DFT results

A Rh_Co center (14-fold site) in Fe2CoPd (space group P4/mmm, No. 123) (16.7% Rh) was studied in DFT (PBEsol), where its electronic DOS in a window of about ±0.4 eV centered on the Fermi energy equals 0.874 states/eV per atom, its spin polarisation near the Fermi level equals -58.42 %, its total spin magnetic moment of the cell equals 45.82 μB and its largest local magnetic moment (spin contribution) equals 3.018 μB.
Within DFT (r2SCAN), a neutral Va_Sn center (4-fold site) in Ag6Sn5 (space group C2/m, No. 12) (33-atom cell) is found to have an electronic DOS in a window of about ±0.4 eV centered on the Fermi energy of 0.342 states/eV per atom.
Fe16Al15Pt (space group Fm-3m) was studied in DFT (r2SCAN), where its electronic DOS in a window of about ±0.4 eV centered on the Fermi energy equals 1.141 states/eV per atom, its spin polarisation near the Fermi level equals -60.37 % and its largest local magnetic moment (spin contribution) equals 2.083 μB.
Within hybrid DFT (HSE06), CaPdGa2Ge (space group I4mm, No. 107) is found to have an electronic DOS in a window of about ±0.4 eV centered on the Fermi energy of 0.248 states/eV per atom.
Within DFT (r2SCAN), a Re_W center in WMo2Al (space group P42/mmc, No. 131) (1 in 8) is found to have an electronic DOS in a window of about ±0.4 eV centered on the Fermi energy of 0.426 states/eV per atom.
Within r2SCAN+D3(BJ), Sr3Zn3SiGe2 (space group R32, No. 155) is found to have an electronic DOS in a window of about ±0.4 eV centered on the Fermi energy of 0.302 states/eV per atom.
Zr2TaWC4 (space group P2/m) was studied in hybrid DFT (HSE06), where its electronic DOS in a window of about ±0.4 eV centered on the Fermi energy equals 0.246 states/eV per atom.
Within DFT (r2SCAN), a Mn_Mo center in MoAl5 (space group C2/c, No. 15) (1 in 6) is found to have an electronic DOS in a window of about ±0.4 eV centered on the Fermi energy of 0.271 states/eV per atom, a spin polarisation near the Fermi level of 7.23 %, a total spin magnetic moment of the cell of 1.764 μB and a largest local magnetic moment (spin contribution) of 2.756 μB.
Within OFR2, a Si_Ge center (next to 6 Pd and 3 Sc) in ScPdGe (space group P31m, No. 157) (1 in 9) is found to have an electronic DOS in a window of about ±0.4 eV centered on the Fermi energy of 0.531 states/eV per atom.
Ag2GaAl6 (space group C2/m, No. 12) was studied in rMS-RPBEl, where its electronic DOS in a window of about ±0.4 eV centered on the Fermi energy equals 0.409 states/eV per atom.
Within DFT (PBEsol), Sc3GeN2 (space group P63/mmc, No. 194) is found to have an electronic DOS in a window of about ±0.4 eV centered on the Fermi energy of 0.225 states/eV per atom.
Ti5Au2Al (space group I4/mmm, No. 139) was studied in DFT-LDA, where its electronic DOS in a window of about ±0.4 eV centered on the Fermi energy equals 1.051 states/eV per atom.
Within DFT (PBEsol), a Sb_Ge center in ordered InSn0.5Ge0.5Te2 (space group P2/m, No. 10) (1 in 4) is found to have an electronic DOS in a window of about ±0.4 eV centered on the Fermi energy of 0.407 states/eV per atom.
Pd substituting for Cu (10-fold site) in Ir2Cu3Al5 (space group C2/m) (1 in 12) was studied in hybrid DFT (HSE06), where its electronic DOS in a window of about ±0.4 eV centered on the Fermi energy equals 0.255 states/eV per atom.
A Co_Fe center in LaFeSn3 (space group I4mm, No. 107) (1 in 5) was studied in AM05, where its electronic DOS in a window of about ±0.4 eV centered on the Fermi energy equals 0.562 states/eV per atom.
ordered LaZn2Ga0.5Al1.5 (space group C222, No. 21) was studied in DFT (r2SCAN), where its electronic DOS in a window of about ±0.4 eV centered on the Fermi energy equals 0.285 states/eV per atom.
A neutral Ni vacancy (site 1 of 2) in CoPtNi6 (space group P-6m2) (24-atom cell) was studied in hybrid DFT (HSE06) (remark: doubtful: the cells may be in different spin or electronic states, so their differences needn't come from the stated change), where its electronic DOS in a window of about ±0.4 eV centered on the Fermi energy equals 0.337 states/eV per atom, its spin polarisation near the Fermi level equals -35.19 %, its total spin magnetic moment of the cell equals 21.69 μB and its largest local magnetic moment (spin contribution) equals 2.264 μB.
Within SOGGA11, a Cu_Ge center (site 2 of 3) in La2Pd3ZnGe4 (space group C222, No. 21) (1 in 12) is found to have an electronic DOS in a window of about ±0.4 eV centered on the Fermi energy of 0.424 states/eV per atom.
filled skutterudite LaRu4As12 (space group Im-3) was studied in r2SCAN+SOC, where its electronic DOS in a window of about ±0.4 eV centered on the Fermi energy equals 0.424 states/eV per atom.
A neutral Va_Cr center in HfWCr4 (space group F-43m, No. 216) (24-atom cell) was studied in DFT (r2SCAN), where its electronic DOS in a window of about ±0.4 eV centered on the Fermi energy equals 0.824 states/eV per atom.
A Sr_Ca center in Ca2YPt9 (space group C2/m, No. 12) (1 in 6) was studied in DFT (r2SCAN), where its electronic DOS in a window of about ±0.4 eV centered on the Fermi energy equals 0.584 states/eV per atom.
Within r2SCAN+rVV10, a neutral Pt vacancy (site 1 of 4) in CoPt4Ni3Si8 (space group Pm) (32-atom cell) is found to have an electronic DOS in a window of about ±0.4 eV centered on the Fermi energy of 0.252 states/eV per atom.
Within r2SCAN+D3(BJ)-ATM, 1T-PtTe2 is found to have an electronic DOS in a window of about ±0.4 eV centered on the Fermi energy of 0.362 states/eV per atom.
Within TM, a Sn_Mg center in Mg4Pd3In (space group P4/mmm, No. 123) (1 in 16) is found to have an electronic DOS in a window of about ±0.4 eV centered on the Fermi energy of 0.342 states/eV per atom.